{"formula": "(110)-oriented RhCu5 surface", "sg": "P4/mmm, no. 123", "case": "5.5-Å-thick slab", "xc": "r2SCAN+rVV10", "surface energy [J/m2]": 2.2}
{"formula": "Co4NiAg3", "sg": "Cmmm, no. 65", "xc": "DFT (PBEsol)", "θD from elastic constants [K]": 361.3}
{"formula": "BaNbAs", "sg": "P4/nmm", "case": "neutral O interstitial, 24-atom cell", "xc": "DFT (r2SCAN)", "N(E) within ~0.4 eV of EF [states/eV per atom]": 0.394}
{"formula": "La3MnGaSe7", "sg": "P63", "case": "neutral He interstitial, 24-atom cell, from the pure elements", "xc": "DFT (PBEsol)", "remark": "not the ground state", "defect formation energy [eV]": 0.8}
{"formula": "PbSn2Te3", "sg": "Immm", "xc": "DFT-LDA", "remark": "doubtful: it includes the strain energy of another functional's geometry", "enthalpy of formation [eV/atom]": -0.3}
{"formula": "ZnIn7", "sg": "Fm-3m", "case": "Mg substituting for Zn, 1 in 4", "xc": "hybrid DFT (HSE06)", "substitutional energy [eV]": -0.6}
{"formula": "ordered Zn0.5Hg0.5Se0.125S0.125Te0.75", "sg": "Cm, no. 8", "xc": "Stillinger-Weber (force field)", "average volume per atom [Å3/atom]": 29}
{"formula": "(100)-oriented La2Ni2Ga surface", "sg": "Cmmm, no. 65", "case": "3.9-Å-thick slab", "xc": "DFT (PBEsol)", "WF [eV]": 2.7}
{"formula": "Pt8Sn", "sg": "I4/mmm", "case": "(001) surface, 7.9 Å film", "xc": "DFT (r2SCAN)", "WF [eV]": 5.4}
{"formula": "LiLuTe2", "sg": "P-3m1, no. 164", "case": "neutral Te monovacancy (VTe), 36-atom cell, μi = μi(pure element)", "xc": "DFT (PBEsol)", "defect formation energy [eV]": 3.7}
{"formula": "(001)-oriented K5AuI4 surface", "sg": "I4/mmm, no. 139", "case": "17.3-Å-thick slab", "xc": "hybrid DFT (HSE06)", "theoretical minimum direct band gap [eV]": 3.611}
{"formula": "(0001)-oriented Mg4Zn3 surface", "sg": "P6_3/m, no. 176", "case": "11.5-Å-thick slab", "xc": "DFT (PBEsol)", "WF [eV]": 3.9}
{"formula": "(11-20)-oriented CoCuO3 surface", "sg": "R-3, no. 148", "case": "9.7-Å-thick slab", "xc": "DFT (PBEsol)", "remark": "doubtful", "mean nearest-neighbour (NN) spacing [Å]": 1.819, "z_max − z_min of the slab's atomic positions [Å]": 8.981, "shortest interatomic contact [Å]": 1.684}
{"formula": "ordered Ga0.5Al1.5NAs", "sg": "Pm, no. 6", "case": "substitutional Sn impurity at the Al site (SnAl) (site 1 of 3), 1/12 substitution", "xc": "WC", "remark": "doubtful: it includes the strain energy of another functional's geometry", "substitutional energy [eV]": 1.9}
{"formula": "LiAg2NbSe4", "sg": "P-42m, no. 111", "case": "neutral Nb monovacancy (VNb), periodic cell with 32 atoms", "xc": "DFT (PBEsol)", "remark": "doubtful", "net spin magnetic moment per cell [μB]": 0.197, "highest spin magnetic moment among all atomic sites [μB]": 0.019}
{"formula": "HMnCl3", "case": "Cu substituting for Mn in a sheet, 1 in 6", "xc": "HSE12", "remark": "not the ground state; doubtful", "E_vac − E_CBM [eV]": 5.0}
{"formula": "(010)-oriented Ca2Zn3In surface", "sg": "Cm, no. 8", "case": "9.1-Å-thick slab", "xc": "HSEsol", "N(E) within ~0.2 eV of EF [states/eV per atom]": 0.488}
{"formula": "Ni5InSe", "sg": "P4/mmm, no. 123", "case": "substitutional I impurity at the Se site (ISe), 1/4 substitution", "xc": "DFT (r2SCAN)", "N(E) within ~0.4 eV of EF [states/eV per atom]": 0.640}
{"formula": "ordered In2.5Ga0.5S4", "sg": "I-4, no. 82", "case": "neutral S monovacancy (VS) (next to 1 Ga and 3 In), periodic cell with 28 atoms", "xc": "DFT (PBEsol)", "N(E) within ~0.4 eV of EF [states/eV per atom]": 0.194}
{"formula": "(10-10)-oriented TaIrAl surface", "sg": "P-62m, no. 189", "case": "12.8-Å-thick slab", "xc": "DFT (PBEsol)", "N(E) within ~0.2 eV of EF [states/eV per atom]": 0.669}
{"formula": "Ga4N3P", "sg": "I-42m, no. 121", "case": "neutral antisite P on the N sublattice (PN) (site 2 of 2), periodic cell with 32 atoms", "xc": "LAK", "theoretical largest spacing between adjacent energy levels near the Fermi level [eV]": 0.419, "theoretical ε(lowest unoccupied) − ε(highest occupied) [eV]": 0.419}
{"formula": "GaAlSe3", "case": "ultrathin sheet", "xc": "HSE03", "E_vac − E_CBM [eV]": 4.3}
{"formula": "MgTiPd14", "sg": "P4/mmm, no. 123", "case": "neutral antisite Mg on the Pd sublattice (MgPd) (site 4 of 5), periodic cell with 32 atoms", "xc": "DFT (r2SCAN)", "mean outward NN displacement Δr around the defect [Å]": 0.009, "maximum host-atom displacement Δr_max [Å]": 0.153}
{"formula": "(100)-oriented PtSnSe surface", "sg": "Pca2_1, no. 29", "case": "6.3-Å-thick slab", "xc": "HSEsol+SOC", "remark": "doubtful: it includes the strain energy of another functional's geometry", "surface energy [J/m2]": 0.9}
{"formula": "(001)-oriented Sc5Co2 surface", "sg": "C2/c, no. 15", "case": "9.5-Å-thick slab", "xc": "r2SCAN+rVV10", "theoretical VBM–CBM gap [eV]": 0.0}
{"formula": "(010)-oriented Mg3Zn3S5Se surface", "sg": "Cm, no. 8", "case": "17.7-Å-thick slab", "xc": "DFT (r2SCAN)", "E_vac − E_CBM [eV]": 3.1}
{"formula": "(001)-oriented HfFeGe surface", "sg": "P4/nmm, no. 129", "case": "18.7-Å-thick slab", "xc": "N12", "WF [eV]": 3.1}
{"formula": "Hf5FeSb2", "sg": "C2/c, no. 15", "case": "substitutional Zn impurity at the Fe site (ZnFe), 1/4 substitution", "xc": "hybrid DFT (HSE06)", "N(E) within ~0.4 eV of EF [states/eV per atom]": 0.589}
{"formula": "(100)-oriented Pd3Se surface", "sg": "Cmcm, no. 63", "case": "3.8-Å-thick slab", "xc": "HISS", "remark": "doubtful: it includes the strain energy of another functional's geometry", "surface energy [J/m2]": 1.2}
{"formula": "(11-20)-oriented Zr3N2 surface", "sg": "R3m, no. 160", "case": "6.4-Å-thick slab", "xc": "DFT (r2SCAN)", "WF [eV]": 3.3}
{"formula": "Y2Sc2BiTe3", "sg": "Cmmm, no. 65", "xc": "HSEsol+SOC", "theoretical VBM–CBM gap [eV]": 0.0}
{"formula": "Ag3Rh3Co6Al4", "sg": "Cm", "xc": "PET-OMat-S (machine-learned potential)", "average volume per atom [Å3/atom]": 14}